Simulation summary

A Ge substitutional on N (site 5 of 7) in In6AlN7 (R3m, rhombohedral) (with 14.3% germanium) was studied in SCAN+rVV10, where its computed HOMO-LUMO gap equals 0.000 eV. Sr2MgAu4Ge3 (C222) was studied in HSE12s, where its density of states within about 0.4 eV of the Fermi energy equals 0.349 states/eV per atom. The (001) surface of TiSe2 (Fd-3m) (7.5 Å film) was studied in r2SCAN+SOC, where its workfunction equals 5.54 eV. the Ru2CoAl3(10-10) surface (P-3m1, trigonal) (10.8 Å thick) was studied in SOGGA (remark: doubtful: it includes the strain energy of another functional's geometry), where its surface energy γ equals 3.14 J/m2.